First-principles data

compound, case, functional, remark, "dissociation energy into 2 separate interstitial F atoms 6.3 Å into amorphous InGaZnO4 (positive if bound), Fermi level at the valence band maximum of amorphous InGaZnO4 [eV]", "energy gained by binding 2 separate interstitial F atoms from 6.3 Å into a-InGaZnO4 (positive if bound), E_F at the middle of the a-InGaZnO4 band gap [eV]"
an O vacancy with added 2 F near the interface of amorphous Al2O3 on amorphous InGaZnO4, 2.4 Å into the amorphous InGaZnO4 from interface 1, r2SCAN, one site in one model; a nearby site is lower; a lower state of another sort isn't counted; a lower structure may be missing; not checked against measurements, 0.91, 2.46